{"compound": "2H-MoS2", "system": "chlorine incorporated on the sulfur sublattice next to a molybdenum monovacancy (ClS–VMo), 2H polytype, at the measured lattice, charge -3, atom: S with 2 Mo at 2.35 to 2.36 Å, 2.5 Å from the defect", "method": "r²SCAN", "S Bader charge q (ground state) [e]": -0.61, "defect-induced change in the Bader charge on sulfur [e]": 0.01}
{"compound": "bare Mo(110)", "system": "band of the symmetric Mo-C stretch of C bonded to three Mo, O and W (mixed with the symmetric Mo-O stretch of O bonded to C and three Mo; the lower in wavenumber of 2 such; one mode per cell) at the reacting site after the step W(CO)6 → W(CO)5* + CO*, 1.1 nm² cell", "method": "PBEsol", "remark": "not checked against measurements; the product may have lower forms", "absolute IR intensity A per cell (E-field perpendicular to the surface) [km/mol]": 0.0}
{"compound": "3C-SiC", "system": "cadmium incorporated on the carbon sublattice (CdC), charge state +1, 3 unpaired electrons", "method": "r2SCAN + T-matrix", "remark": "not checked against measurements; the defect's scattering is probably a little low; a charged defect's resonance can depend on the cell's size; leaves out scattering by the defect's spin or reorientation", "lowest resonance frequency of phonon scattering from scattering phase shifts, sharp and broad resonances alike [THz]": 2.8}
{"compound": "a-InGaZnO4 (6.9 OH/nm²)", "system": "C atom (in C12H33N4Zr; bonded to 2 H, N and C; one of 4 alike) of reacted Zr(NEtMe)4 (turned into C12H33N4Zr (with H from the slab, on Ga and O)), surface concentration Γ = 0.43 nm⁻²", "method": "PBEsol ΔSCF on r2SCAN+rVV10 geometries", "remark": "not checked against measurements; one small patch, and a learned potential made the glass; the surface is metastable, as it has a lower form; other products may be lower", "C 1s BE shift vs. the C bonded to C, N and 2 H in tetrakis(ethylmethylamino)zirconium vapour [eV]": -0.51}
{"compound": "extra Ag atom in amorphous phosphosilicate with eight Si per P", "system": "lowest-energy site per supercell, averaged over supercells", "method": "HSE06 on r2SCAN geometries", "remark": "not checked against measurements; the glass is a bond-switching model; an electronic state is unsure; inside a band", "(2+/+) charge transition level above the VBM [eV]": -0.38}
{"compound": "1,3-cyclohexadiene adsorbed on Rh(100)", "system": "1.16 nm² cell, chd: 1,3-cyclohexadiene", "method": "r2SCAN+rVV10//rev-vdW-DF2", "remark": "not checked against measurements; at best metastable in rev-vdW-DF2; a forced packing, past saturation", "adsorption energy per adsorbate averaged over the adlayer, 5.2 per square nanometre, negative if bound [eV]": -0.60}
{"compound": "hydroxylated α-Al2O3(0001), with 15.3 bridging OH per nm²", "system": "band of the bend of OH bonded to two Al (the 2nd highest in wavenumber of 4 such; one mode per cell) at the reacting site after the step O-SiMe3* + ZnEt2 → O-ZnEt* + SiMe3Et (earlier: SiMe3(NMe2) binds at O-H and loses NMe2 as HNMe2), 1.4 nm² cell", "method": "r2SCAN+rVV10", "remark": "the product may have lower forms", "contrib. of named motion to band [%]": 80}
{"compound": "Co substituting for Ti at the coincidence interface of C54 TiSi2(001) with Si-terminated 3C-SiC(111)", "system": "one solute atom per 0.59 nm², matched at 3:7 surface cells, rotated by 10.7°, SiC strained by 1.6% and 1%, with a the shortest axis and c the longest", "method": "RPBE", "remark": "not checked against measurements; an idealized interface, with no sites tried inside the SiC", "min E_seg vs. substitutional solute in bulk TiSi2 (E_seg < 0: segregation favored) [eV]": -1.32}
{"compound": "Mn occupying the Co site at the Σ9 (221)[1-10] symmetric tilt grain boundary of fluorite-type CoSi2", "system": "most compressed Co substitutional site, solute coverage 1/1.27 nm⁻²", "method": "r²SCAN", "remark": "not checked against measurements; a lower, rearranged form isn't counted", "ΔE_seg from a substitutional site in bulk CoSi2 (negative = attractive) [eV]": -0.19}
{"compound": "amorphous In-Ga-Zn oxide (In:Ga:Zn = 1:4:1)", "system": "O atom (neighbours Ga at 1.85 Å (which has 4 O), Zn at 1.89 Å (4 O), In at 2.05 Å (5 O); 3.82 Å from the defect) at an O vacancy (charge +2; the missing O was bonded to 1 In and 2 Ga; nearest metals Ga at 1.7 Å, Ga at 2.1 Å, In at 2.8 Å, Zn at 3.0 Å and Ga at 3.4 Å), 1 eV broadening, energy scale calibrated to ZnO's measured peak", "method": "r2SCAN with a full core hole", "remark": "such values missed their lab check; a learned potential made the glass", "O K-edge XAS peak position (5th of 5 peaks) [eV]": 542.4}
{"compound": "the aqueous cleavage of the Ga-N bond of GaCl2(H2O)-NHGa(OH)2(H2O) (a cluster model of GaN) by HF", "system": "3 further explicit waters, etchant at 1 mol/L, a path on which the metal first binds the new group", "method": "r2SCAN-D4/SMD//B3LYP-D4", "remark": "this method missed its lab check; the metal has fewer neighbors than in many solids, so may react far more easily than its film; the metal may hold too few waters; ωB97M-V's barriers on metals are below measured ones; forms with a further bridge, which can be much lower, were left out", "activation free energy at 25 °C (largest rise from the reactants or any earlier minimum) [kJ/mol]": 58.2, "base-10 logarithm of the per-bond Eyring rate in s⁻¹ at 25 °C and an etchant concentration of 1 mol L⁻¹": 2.6}
{"compound": "the second transition state in the aqueous oxidation of the Si-Si bond of Si(OH)3-SiH2SiH3 (a cluster model of silicon) by H2O2", "system": "3 further explicit waters, etchant at 1 mol/L, multistep oxidation; at this point: Si-O forms, Si-Si breaks, O-O breaks and H transfer", "method": "B3LYP-D4/C-PCM", "distance between the central Si and the leaving Si [Å]": 2.479, "imaginary frequency magnitude [cm⁻¹]": 502}
{"compound": "a-In–Ga–Zn–O with cation ratio In:Ga:Zn = 3:2:1", "system": "Ga atom (bonded to 4 O; 3.24 Å from the defect) at interstitial H (charge +1; as a hydroxyl; nearest metals In at 2.5 Å, Zn at 2.5 Å, Zn at 2.8 Å, In at 2.9 Å and In at 3.0 Å)", "method": "LAK on r2SCAN geometries", "remark": "such values missed their lab check; a learned potential made the glass", "⁷¹Ga quadrupole coupling constant (C_Q) [MHz]": 13.2}
{"compound": "monoclinic Ga2O3", "system": "iridium incorporated on the gallium sublattice (IrGa), charge +2, spin 1, on the Ga site with 6 O at a mean 2.00 Å, about Cs symmetry, nucleus: Ga with 4 O at 1.81 to 1.94 Å, 3.39 Å from the atom with the most spin", "method": "r2SCAN on HSE06 geometries", "⁶⁹Ga quadrupole coupling constant [MHz]": 29.6, "spin-up minus spin-down electron count in the atom's Voronoi cell [electrons]": 0.006}
{"compound": "a-In–Ga–Zn–O with cation ratio In:Ga:Zn = 1:2:1", "system": "O atom (bonded to 2 Ga and 1 Zn at 1.82 to 1.93 Å) (the lower in coupling of 2 such), defect-free quenched configuration #7", "method": "LAK on r2SCAN geometries", "remark": "such values missed their lab check; a learned potential made the glass", "C_Q(¹⁷O) [MHz]": 4.42}
{"compound": "antipolar orthorhombic (Pbca) ZrO2 with S on 1.56% of the anion sites", "system": "no applied stress or strain, modeled with a Zr32O63S cell", "method": "LDA", "remark": "not checked against measurements", "shortest axis of the pseudocubic unit cell [Å]": 5.004, "intermediate-length cell edge in the pseudocubic setting [Å]": 5.038, "largest pseudocubic lattice parameter [Å]": 5.230}
{"compound": "GaEt3 adsorbed on aminated monoclinic HfO2(001), with 3.8 bridging NH2 and 3.8 bridging OH per nm²", "system": "coverage 0.95 per nm², intact", "method": "HSE06-D3//r2SCAN+rVV10", "remark": "not checked against measurements; the surface is metastable, as it has a lower form", "adsorption energy (negative if bound) [eV]": -1.39}
{"compound": "amorphous indium gallium oxide with an atomic In:Ga ratio of 1:2", "system": "hydroxyl's O at interstitial H (charge +1)", "method": "LAK with a full core hole on r2SCAN geometries", "remark": "such values missed their lab check; a learned potential made the glass; some sites aren't minima in HSE06; some sites include a lasting rearrangement of the glass", "O K-edge XAS onset energy averaged over 32 sites (at a cross section of 0.25 Mb, broadened by 1 eV, aligned to the experimental ZnO peak) [eV]": 533.78, "lowest O K-edge XAS onset energy among 32 sites (at a cross section of 0.25 Mb, broadened by 1 eV, aligned to the experimental ZnO peak) [eV]": 533.19, "highest site-resolved O K-edge NEXAFS onset (32 sites, threshold of 0.25 Mb, spectra broadened by 1 eV and calibrated to the experimental peak of ZnO) [eV]": 534.65, "1σ spread in the O K-edge onset energy across 32 sites [eV]": 0.41, "site-averaged O K-edge XANES onset energy (7 sites with 2 Ga nearest neighbors, 0.25 Mb cross-section criterion, 1 eV broadening, energy scale aligned with the measured ZnO peak) [eV]": 534.20, "average O K-edge NEXAFS onset energy (7 sites each bonded to 2 In and 1 Ga, 0.25 Mb cross-section criterion, 1 eV broadening, aligned using the experimental ZnO peak) [eV]": 533.59}
{"compound": "shorted FeCAP made of (001)-oriented Pca21 Hf0.5Zr0.5O2 and (100)-oriented, oxygen-terminated RuO2 electrodes", "system": "8 cation planes thick, ordered alloy, rutile RuO2 strained to fit the film, abrupt single-domain model, polarization counted from cubic fluorite, with 1/2 H added for each outermost cation at its top interface, polarized away from the top interface, at the interface that the polarization points away from", "method": "r2SCAN+rVV10", "remark": "not checked against measurements; the film reconstructed here", "film–electrode spacing, measured from the outermost cations to the first electrode plane [Å]": 1.66, "out-of-plane buckling of the electrode's atomic layer adjacent to the film [Å]": 0.36, "total Bader charge in the interface-side half of the electrode slab [e/nm²]": -2.02, "avg. Bader charge, outermost film H [e]": 0.67, "avg. Bader charge, outermost film O [e]": -1.21, "signed distance from the film's outermost cation plane to its outermost hydrogen atom (outward positive) [Å]": 1.53}
{"compound": "perovskite (BaTiO3)_8 containing 6 substitutional Pb at Ba positions", "system": "stress-free crystal modeled by one SQS with P4mm symmetry, pseudocubic lattice constants a ≤ b ≤ c", "method": "PBEsol on r2SCAN+rVV10 geometries", "remark": "not checked against measurements", "average Born effective charge of Ti along the a axis [e]": 6.36, "avg. Ti Born effective charge (BEC, bb component) [e]": 6.36, "average Born effective charge of Ti along the c axis [e]": 5.20, "average Born effective charge of O along the a axis [e]": -3.28, "avg. O Born effective charge (BEC, bb component) [e]": -3.28, "average Born effective charge of O along the c axis [e]": -2.86}
{"compound": "tungsten nitride WN", "space_group": "Pm-3m", "system": "V_N–C complex, C coordinated by 4 W", "method": "RPBE on rescaled r2SCAN geometries", "remark": "not checked against measurements", "binding energy of interstitial carbon to the vacancy excluding ZPE (positive for attraction) [eV]": 1.11, "vacancy trap binding energy for the carbon interstitial (attraction positive, r2SCAN ZPVE included) [eV]": 1.11}
{"compound": "NH2/NH-terminated β-Si3N4(0001) (6.0 NH2/nm², 6.0 NH/nm²)", "system": "etch step (*N)HfF3 + HF(g) + H2O(g) → *NH + HfF4(g) + H2O(g) (HF breaking the last Hf-N back bond, with H2O as the proton's relay; once the site has reacted with 2 HF; Hf in place of the reacting Si atom; the site also has a dative bond to *NH2), periodic slab with a lateral area of 1.50 nm²", "method": "transition-state theory on rev-vdW-DF2//r2SCAN+rVV10", "remark": "r2SCAN+rVV10 missed its lab check on barriers; a higher saddle may lie on the way; the products lie above the transition state", "log10 of the forward rate constant (s⁻¹) at 25 °C, starting from the adsorbed reactant": -5.8, "log10 of the forward rate constant (s⁻¹) at 250 °C, starting from the adsorbed reactant": 1.9, "log10 of the forward rate constant (s⁻¹) at 600 °C, starting from the adsorbed reactant": 5.9}
{"compound": "silicon dangling bond back-bonded to three nitrogen atoms near the interface of Si3N4 on polar Al0.25Ga0.75N faces", "system": "5.1 Å into the amorphous Si3N4 from interface 2, the N face, (000-1), of Al0.25Ga0.75N against Si3N4, total charge 0, reaction: Si• + NH3 → Si-NH2 + H", "method": "HSE06", "remark": "one path at one site in one model; the bonds that change differ from those named; an end point may not be fully relaxed; not checked against measurements", "energy of the transition state relative to the final state [eV]": 0.22}
{"compound": "a-In–Ga–Zn–O with cation ratio In:Ga:Zn = 4:2:3", "system": "metal with a share of the trapped electrons at an O vacancy holding one H (charge -1; with two electrons trapped on metals)", "method": "r2SCAN ΔSCF", "remark": "not checked against measurements; a learned potential made the glass; without the cell's charged background, about 0.2 eV higher per unit of positive charge; most sites may ionize in a larger cell; some sites include a lasting rearrangement of the glass; most sites are probably less stable than at charge +1", "Ga 2p ⟨ΔEb⟩ over 5 Ga sites (zero at the mean Ga binding energy of the film without defects) [eV]": -0.50, "minimum Ga 2p core-level binding-energy shift over 5 Ga sites (relative to the Ga mean in the defect-free film) [eV]": -0.62, "Ga 2p core-level shift (CLS) from the mean Ga 2p BE of the defect-free film, maximum across the 5 sites that are Ga [eV]": -0.21, "In 3d ⟨ΔEb⟩ over 27 In sites (zero at the mean In binding energy of the film without defects) [eV]": -0.42, "minimum In 3d core-level binding-energy shift over 27 In sites (relative to the In mean in the defect-free film) [eV]": -0.99, "In 3d core-level shift (CLS) from the mean In 3d BE of the defect-free film, maximum across the 27 sites that are In [eV]": 0.17}
{"compound": "polar orthorhombic HfO2 (space group Pca2_1) with 12.5% of the cations replaced by La and 6.25% by Mo", "system": "zero stress, single Hf26La4Mo2O64 SQS, single domain, axis 1 ∥ long axis, axis 3 ∥ P (fluorite reference)", "method": "LDA", "remark": "not checked against measurements", "elastic constant C44 [GPa]": 77, "elastic constant C55 [GPa]": 68, "elastic constant C66 [GPa]": 102}
{"compound": "Cu(100) with subsurface interstitial F", "system": "least strongly bound atom of the F adlayer (5.1 nm⁻², 3 per cell), lowest-energy site at a depth of 2.15 to 4.3 Å, other adatoms remaining on the surface", "method": "rev-vdW-DF2", "remark": "metastable, as a structure with another adatom moved lies lower", "wavenumber ν̃ of the lowest of three localised fluorine vibrations in a static lattice [cm⁻¹]": 201, "F vibrational frequency (second highest of three modes, frozen lattice) [cm⁻¹]": 222, "ν_max(F) (highest of 3 modes, fixed host) [cm⁻¹]": 372}
{"compound": "hydroxyl-terminated wurtzite ZnO(0001) with bridging OH at a surface density of 5.6 nm⁻²", "system": "surface Zn atom (bonded to 4 O; 1.3 Å below the adsorbate-free surface's top heavy atom) beside adsorbed atomic O, surface concentration Γ = 0.92 nm⁻²", "method": "PBEsol ΔSCF on r2SCAN+rVV10 geometries", "remark": "the slab has an unscreened polarization field; the slab's own field lowers the top's lines by roughly 0.2 eV against the substrate's; a bond of the surface opens", "Zn 2p3/2 binding energy shift relative to the substrate peak [eV]": 0.62}
{"compound": "rearranged, initially bare monoclinic ZrO2(001) surface at an adsorbed HBr coverage of 11.2 nm⁻²", "system": "lateral cell area of 1.07 nm²", "method": "r2SCAN+rVV10", "remark": "a rebuilt layer, which a real surface needn't reach; from a provisional projection", "mean ICOHP of the intact O–Zr back bonds before modification, for surface O bonded to 1 H of the added atoms [eV]": -5.95, "mean ICOHP per intact O–Zr back bond in the modified surface, surface O carrying 1 added H [eV]": -4.20}
{"compound": "Si dangling bond back-bonded to three C atoms near the SiO2/4H-SiC(1-100) interface", "system": "0.2 Å into the 4H-SiC from interface 1, total charge 0, reaction: Si• + H2O → Si-OH + H", "method": "RPBE + transition-state theory with a kT/h prefactor", "remark": "one path at one site in one model; the products have a lower arrangement; not checked against measurements", "base-10 logarithm of the reverse rate constant (s⁻¹) including zero-point energy at 125 °C": 8.3, "base-10 logarithm of the reverse rate constant (s⁻¹) including zero-point energy at 400 °C": 10.4}
{"compound": "HF-mediated Ta–O bond scission in the Ta2O5 model cluster TaO(OH)2-OTaO(OH)2 in water", "system": "1 M etchant, 6 more waters treated explicitly, bond from the metal to the incoming group forms first", "method": "PBE0-D3(BJ)/SMD//B3LYP-D4", "remark": "this method missed its lab check; includes the metal's uptake of water; the metal may hold too few waters; forms with a further bridge, which can be much lower, were left out", "Gibbs free energy change from the separated reactants to the product complex at 25 °C [kJ/mol]": -75.4}
{"compound": "Nb", "space_group": "Im-3m", "system": "cleavage on the (211) plane, cut between atomic planes 1.35 Å apart", "method": "r²SCAN", "dangling-bond density of the as-cut surface [per nm²]": 59.9, "elastic stiffness C′_33 (x′_3 along the plane normal) [GPa]": 205}
{"compound": "free-standing rs-GaN(110) (bulk space group Fm-3m, thickness of 10 cation layers)", "system": "2 by 2 cell, each surface having taken up 5 H2O for every 50 Å²", "method": "PBEsol on r2SCAN+rVV10 geometries", "remark": "not checked against measurements", "energy relative to bulk wurtzite (P63mc) and isolated H2O at 0 K [meV per cation]": 523.9, "parent bulk energy referenced to wurtzite (P63mc) [meV per cation]": 873.2}